First-principles data

According to PBEsol, the (10-11) surface of Fe2Co3 (space group R-3m) (6.4 Å film) (remark: not the ground state) has a work function of 4.6 eV.
At the HISS level, the (0001) face of Nb3W intermetallic (space group R-3m) (3.7 Å thick film) shows a work function of 3.7 eV.
At the HSE06 level, a (110) thin film of MgAuIn intermetallic (about 9 Å thick, with copper in place of the outermost gold) shows a work function of 3.9 eV.
According to r²SCAN, the (10-10) face of rhodium aluminum germanide (RhAl6Ge2) (space group P-62m) (11.6 Å thick film) has a work function of 3.8 eV.